Calculated properties

Task: estimate the r2SCAN+rVV10 result for cubic Pr₂O₃(110) grown on tetragonal SnO₂(100).
Answer: separation work 1.03 J m⁻², shortest distance across the interface 1.99 angstrom and interface dipole Δ -2.75 eV

Task: estimate the r2SCAN+rVV10 result for cubic LaCd(110) grown on cubic Fe(110).
Answer: separation work 2.99 J m⁻², shortest distance across the interface 2.44 angstrom and contact potential difference V_CPD -1.73 eV

Task: estimate the r2SCAN+rVV10 result for α-Al(110) grown on cubic YIr₂(110).
Answer: separation work 4.58 J m⁻², shortest distance across the interface 2.39 angstrom and contact potential difference V_CPD -0.441 eV

Task: estimate the r2SCAN+rVV10 result for cubic AlSb(110) grown on skutterudite IrAs₃(110).
Answer: separation work 1.69 J m⁻², shortest distance across the interface 2.50 angstrom and interface dipole Δ 0.238 eV

Q: What does r2SCAN+rVV10 give for hexagonal NiSb(101̄0) grown on hcp Lu(0001)?
A: The separation work is 2.92 J m⁻², the shortest distance across the interface is 2.83 angstrom and the contact potential difference V_CPD is 1.12 eV.

Task: estimate the r2SCAN+rVV10 result for R-3m Ca2PI(10-14) on Fd-3m Ge(100).
Answer: separation work 0.967 J m⁻², shortest distance across the interface 2.43 angstrom and interface dipole Δ -1.34 eV

Task: estimate the r2SCAN+rVV10 result for Pt(001) on Ta2O5(111) (B-type pentoxide structure) (remark: this method failed a lab check: a work of adhesion's change between two substrates).
Answer: ideal work of separation (W_sep) 1.10 J m⁻², work of adhesion (capped at twice the metal surface energy) 1.10 J m⁻² and contact angle 124 deg

Task: estimate the r2SCAN+rVV10 result for the Pb-ended tetragonal perovskite-structured PbTiO₃(100)/Ir(111) interface (remark: this method failed a lab check: a work of adhesion's change between two substrates).
Answer: ideal work of separation (W_sep) 1.03 J m⁻², work of adhesion (capped at twice the metal surface energy) 1.03 J m⁻² and contact angle 130 deg

Q: What does r2SCAN+rVV10 give for P63cm YInO3(11-20) on P63/mmc MoTe2(0001)?
A: The separation work is 0.439 J m⁻², the shortest distance across the interface is 2.97 angstrom and the interface dipole Δ is 0.506 eV.

Q: What does r2SCAN+rVV10 give for antifluorite Ir₂P(110) grown on cubic ScPdSb(110) (remark: this method failed a lab check: work of separation)?
A: The separation work is 2.79 J m⁻².

Q: What does r2SCAN+rVV10 give for face-centered cubic Ag(111) grown on trigonal MgI₂(0001), lattice match 2 (remark: this method failed a lab check: work of separation)?
A: The separation work is 0.346 J m⁻².

Task: estimate the r2SCAN+rVV10 result for orthorhombic PbZrO₃(001) grown on defect chalcopyrite ZnAl₂Te₄(001), lattice match 2.
Answer: separation work 1.34 J m⁻², shortest distance across the interface 1.78 angstrom and interface dipole Δ -2.30 eV

Q: What does r2SCAN+rVV10 give for F-43m BP(110) on F-43m BeTe(110)?
A: The separation work is 0.915 J m⁻², the shortest distance across the interface is 2.03 angstrom and the interface dipole Δ is 1.04 eV.

Task: estimate the r2SCAN+rVV10 result for rhombohedral BaTiO₃(112̄0) grown on monoclinic BiScO₃(010).
Answer: separation work 1.96 J m⁻² and shortest distance across the interface 1.94 angstrom

Q: What does r2SCAN+rVV10 give for Pd(001) on CaF2(111) (fluorite structure) (remark: this method failed a lab check: a work of adhesion's change between two substrates)?
A: The ideal work of separation (W_sep) is 0.570 J m⁻², the work of adhesion (capped at twice the metal surface energy) is 0.572 J m⁻² and the contact angle is 137 deg.

Q: What does r2SCAN+rVV10 give for Ag(111) on LiCl(001) (rock salt structure) (remark: this method failed a lab check: a work of adhesion's change between two substrates)?
A: The ideal work of separation (W_sep) is 0.370 J m⁻², the work of adhesion (capped at twice the metal surface energy) is 0.365 J m⁻² and the contact angle is 135 deg.

Q: What does r2SCAN+rVV10 give for monoclinic ZrS₃(001) grown on hexagonal CuAlO₂(112̄0)?
A: The separation work is 0.483 J m⁻², the shortest distance across the interface is 2.69 angstrom and the interface dipole Δ is 0.00202 eV.

Task: estimate the r2SCAN+rVV10 result for hexagonal BN(0001) grown on cubic GaP(110).
Answer: separation work 0.262 J m⁻², shortest distance across the interface 3.40 angstrom and interface dipole Δ -0.240 eV

Q: What does r2SCAN+rVV10 give for fcc Pt(110) grown on orthorhombic RuSb₂(110), lattice match 2 (remark: this method failed a lab check: work of separation)?
A: The separation work is 3.23 J m⁻².

Task: estimate the r2SCAN+rVV10 result for P4/mmm NbRu(111) on Pm-3m CoAl(110).
Answer: separation work 4.61 J m⁻², shortest distance across the interface 2.34 angstrom and contact potential difference V_CPD -0.566 eV

Task: estimate the r2SCAN+rVV10 result for cubic Li₂S(110) grown on orthorhombic MoO₃(100).
Answer: separation work 0.511 J m⁻², shortest distance across the interface 1.95 angstrom and interface dipole Δ -1.05 eV

Task: estimate the r2SCAN+rVV10 result for Pm-3m PdCu3(100) on Pm-3m CoAl(110).
Answer: separation work 3.62 J m⁻², shortest distance across the interface 2.38 angstrom and contact potential difference V_CPD -0.0717 eV

Q: What does r2SCAN+rVV10 give for monoclinic Lu₂WO₆(100) grown on cubic Si(110), lattice match 3?
A: The separation work is 1.67 J m⁻², the shortest distance across the interface is 1.67 angstrom and the interface dipole Δ is -1.16 eV.

Q: What does r2SCAN+rVV10 give for tetragonal Hf₃Ge₂(110) grown on cubic LiI(110) (remark: this method failed a lab check: work of separation)?
A: The separation work is 1.11 J m⁻².

Task: estimate the r2SCAN+rVV10 result for P-3m1 MgAl2C2(10-11) on P21/c HfO2(10-1).
Answer: separation work 2.04 J m⁻², shortest distance across the interface 1.84 angstrom and interface dipole Δ -0.0836 eV

Task: estimate the r2SCAN+rVV10 result for Fm-3m Cu(100) on C2/m As2Te3(201), fit 2 (remark: this method failed a lab check: work of separation).
Answer: separation work 1.37 J m⁻²

Task: estimate the r2SCAN+rVV10 result for R32 Ga7Te10(01-12) on I-42d CuGaS2(110).
Answer: separation work 0.601 J m⁻², shortest distance across the interface 2.27 angstrom and interface dipole Δ -0.182 eV

Q: What does r2SCAN+rVV10 give for Fm-3m Fe3Al(111) on Im-3m Fe(111), fit 3?
A: The separation work is 6.17 J m⁻², the shortest distance across the interface is 2.42 angstrom and the contact potential difference V_CPD is -0.0557 eV.

Task: estimate the r2SCAN+rVV10 result for tetragonal Ta₂B(001) grown on hexagonal WC(101̄0).
Answer: separation work 5.94 J m⁻², shortest distance across the interface 1.67 angstrom and contact potential difference V_CPD -0.231 eV

Q: What does r2SCAN+rVV10 give for tetragonal NbPd₃(001) grown on fcc Cu(100)?
A: The separation work is 3.83 J m⁻², the shortest distance across the interface is 2.48 angstrom and the contact potential difference V_CPD is 0.145 eV.

Task: estimate the r2SCAN+rVV10 result for orthorhombic PtSi(101) grown on cubic YH₂(110).
Answer: separation work 2.17 J m⁻², shortest distance across the interface 1.69 angstrom and contact potential difference V_CPD 3.37 eV

Task: estimate the r2SCAN+rVV10 result for orthorhombic NiSi(111) grown on hexagonal TaS₂(0001).
Answer: separation work 1.72 J m⁻², shortest distance across the interface 2.09 angstrom and contact potential difference V_CPD -1.58 eV